First-principles data

* hydroxylated α-Al₂O₃(0001) with 15.3 bridging OH/nm², reaction O-H* + VOCl3 → O-VOCl2* + HCl (first ligand exchange), surface cell area 1.37 nm²: r2SCAN+rVV10 (remark: the saddle covers only a later part of the step) transition-state Bader charge of the reacting V atom 2.11 e, transition-state Bader charge of the reacting Cl atom -0.66 e
* TS2 (GaCl₂(H₂O)-NHGa(OH)₂(H₂O) + HF, Ga–N cleavage, GaN cluster model, aq.), 3 further explicit waters, etchant at 1 mol/L, a path on which the metal first binds the new group; at this point: Ga-N breaks: B3LYP-D4/C-PCM d(Ga–N) for the bond to the leaving group 3.152 Å, absolute value of the imaginary frequency 68 cm⁻¹
* a-InGaO (In:Ga = 1:2), Ga atom (bonded to 4 O; 1.91 Å from the defect) at an O vacancy (charge +2; the missing O was bonded to 2 Ga; nearest metals Ga at 1.9 Å, Ga at 2.7 Å, Ga at 2.8 Å, In at 2.8 Å and Ga at 3.1 Å): LAK on r2SCAN geometries (remark: such values missed their lab check; a learned potential made the glass) C_Q (e²qQ/h) of ⁷¹Ga -14.6 MHz
* the reaction AlH(N(CH3)2)* → Al(N(CH3)2)* + H* on Al-terminated NiAl(100): optB88-vdW//rev-vdW-DF2 (remark: this method puts whole depositions too far uphill) ΔE_rxn (species adsorbed separately) -0.12 eV
* anatase TiO₂(001) hydroxylated to 4.7 terminal OH groups/nm², surface O atom (bonded to H and Ti, and to Al of the adsorbate; donating an H bond to O; level with the adsorbate-free surface's top heavy atom) beside the adsorbed product of the step O-H* + AlCl3 → O-AlCl2* + HCl, at a coverage of 0.78/nm²: HSE06 ΔSCF on r2SCAN+rVV10 geometries (remark: its lab check passed, but had no case like this; the real surface's full reconstruction is left out; the product may have lower forms) EB(O 1s) (adsorbate-free surface E_vac = 0, calibrated to one experimental line) 537.86 eV, XPS chemical shift of O 1s from the substrate component 2.11 eV
* a-InZnO (In:Zn = 5:1), O atom (bonded to 3 In and 1 Zn; 3.41 Å from the defect) at interstitial H (charge -1; as a hydroxyl; nearest metals In at 2.6 Å, In at 2.6 Å, In at 2.7 Å, Zn at 2.9 Å and In at 2.9 Å): HSE06 on r2SCAN geometries (remark: such values missed their lab check; a learned potential made the glass; it may ionize in a larger cell; metals trap two of the electrons, and in HSE06 such forms are almost never as stable as charge +1; includes a lasting rearrangement of the glass) NQCC C_Q for ¹⁷O 3.13 MHz
* single-layer AgScP₂S₆ with the CuInP₂S₆ structure, relaxed from a polar start, dipole up: DFT-PBEsol (remark: not checked against measurements; it has no polar well) E_VBM − E_vac (top side) -6.065 eV, conduction band edge with respect to the vacuum level above the slab -4.183 eV
* 4-atom indium cluster on the (111) surface of platinum, no reaction with the surface: DFT-PBEsol (remark: the same calculation in r2SCAN+rVV10 missed its lab check) heaped or upright form energy, taken relative to the flat-lying form 1.24 eV
* bare CoSi2(111), ending in a Si-Co-Si trilayer, ordered monolayer of the amine C10H6F17N (R-NH2 → RNH2*, R = 1H,1H,2H,2H-perfluorodecyl): r2SCAN+rVV10 on rev-vdW-DF2 geometries (remark: this kind of calculation missed its lab check) optimal packing density among 2.34, 2.73 and 3.28 (lowest energy per molecule) 2.34 molecules/nm²
* hydroxylated m-HfO₂(1̄11) with terminal and bridging OH coverages of 2.3 and 2.3 nm⁻², C atom (bonded to H and 2 C) of intact adsorbed 2,2,6,6-tetramethyl-3,5-heptanedione (enol), at a coverage of 0.57/nm²: r2SCAN ΔSCF on r2SCAN+rVV10 geometries (remark: its lab check passed, but had no case like this; at best metastable, as a reacted form is lower) EB(C 1s) (adsorbate-free surface E_vac = 0, calibrated to one experimental line) 289.94 eV
* alpha-cristobalite SiO₂ (101) surface carrying 4.9 × 10¹⁴ single silanols/cm², band of the bend of CH bonded to two C and Ru (mixed with the C-C stretch of CH bonded to two C and Ru; the 4th highest in wavenumber of 5 such; one mode per cell) at the reacting site before the step O-Ru(C5H5)* + H2O → O-Ru(OH)* + CpH (earlier: RuCp2 binds at O-H and loses Cp as CpH), 1.6 nm² supercell: rev-vdW-DF2 (remark: such values missed their lab check in r2SCAN+rVV10) ν̃_harm 963 cm⁻¹
* a-InGaO (In:Ga = 1:1), O atom (bonded to 4 In; 3.23 Å from the defect) at an O vacancy with one H 2.1 Å away (charge -1; as H on metal; the missing O was bonded to 2 In and 1 Ga; the metals nearest to the vacant site are Ga at 1.6 Å, In at 2.0 Å, In at 2.2 Å, In at 3.7 Å and Ga at 3.7 Å): DFT-r2SCAN (remark: not checked against measurements; a learned potential made the glass; it may ionize in a larger cell; metals trap two of the electrons, and in HSE06 such forms are almost never as stable as charge +1; without the cell's charged background, about 0.2 eV higher per unit of positive charge; with the core hole its sign may differ) O 1s BE shift (initial state only) vs. mean O BE of the defect-free film 0.33 eV, change in the atom's initial-state O 1s binding energy on introducing the defect -0.10 eV
* F-43m AlSb containing 5.4×10²⁰ cm⁻³ of Mg_Al defects (3.12% of Al sites), ordered doping with neutral centers, lattice parameters constrained to undoped r2SCAN+rVV10 values, excluding spin-orbit coupling: TASK on r2SCAN geometries (remark: the same calculation in HSE06 missed its lab check) m_opt (pristine host, rigid-band model, equal hole density) 0.409 m_e, unscreened plasma energy of the undoped host in the rigid-band approximation at the same hole concentration 1.34 eV
* the reaction CH3CH2I* → CH2CH2I* + H* on Mo(110) precovered with 1.1 PhMe per nm², 1.75 nm² cell: rev-vdW-DF2 (remark: not checked against measurements; an adsorbed state may be short-lived) ΔE_rxn (species adsorbed separately) 0.14 eV
* wurtzite gallium nitride (P6₃mc, no. 186), nearest-neighbor Ca_Ga–V_Ga pair, total magnetic moment 0 μB for q = 0 and 1 μB for q = -1: DD-r2SCAN + one-dimensional multiphonon theory with HSE06 coupling (remark: a lower electronic state was found; such values missed their lab check badly, and real capture can be far faster) direct non-radiative multiphonon capture cross-section for electrons at 300 K, defect initially in charge state 0 1.3e-16 cm²
* regular Si–O bond near the SiO₂/Al₀.₂₅Ga₀.₇₅N interface on the polar faces, 1.4 Å into the amorphous SiO2 from interface 2, the N face, (000-1), of Al0.25Ga0.75N against SiO2, total charge 0, reaction: Si-O + H2 → Si-H + H-O: DFT-r2SCAN (remark: one path at one site in one model; the bonds that change differ from those named; the reactants have a lower arrangement; not checked against measurements) initial-state energy, EIS, with the lone neutral site and H₂ in the gas phase as the energy zero 0.02 eV